| Formula | Symmetry | Case | Theory | Remark | Valence band maximum below the vacuum level [eV] |
|---|---|---|---|---|---|
| SrGaAlSe₄ | P4/nbm | (100) facet, 3.8 Å slab | HISS | - | 6.67 |
| TiSnSe₄ | P2/c | two-dimensional structure, layer count 1 | r2SCAN | - | 6.05 |
| MgTe | R3̄m | two-dimensional structure, 2-layer stack | LDA | - | 5.89 |
| YBiO₂I₂ | P4mm | two-dimensional structure, 3-layer stack | r2SCAN+D3(BJ) | doubtful | 6.50 |
| NbVO₅ | P4/nmm | (100) facet, 6.8 Å slab | optPBE-vdW | - | 7.88 |
| FrAuI₂Cl | I4/mmm | (100) facet, 12.2 Å slab | HISS | - | 6.75 |
| Ga₂Al₃P₃Sb₂ | Imm2 | (100) facet, 8.1 Å slab | HSE06 | - | 5.68 |
| Hf₂Sn₂PtSe₁₀ | Cm | two-dimensional structure, layer count 1 | rVV10 | - | 5.82 |
| zircon-type ScVO₄ | I4₁/amd | (110) facet, 12.0 Å slab | r2SCAN+D3(BJ)-ATM | - | 8.09 |
| Zn₅SSe₂Te₂ | Cm | (010) facet, 4.1 Å slab | r2SCAN | - | 5.91 |
| Mg2ZnS2Se | Cmc21 | (110) surface, 6.0 Å film | vdW-DF-cx | - | 6.24 |
| CsBH₄ | F4̄3m | (110) facet, 12.8 Å slab | PBEsol | - | 6.15 |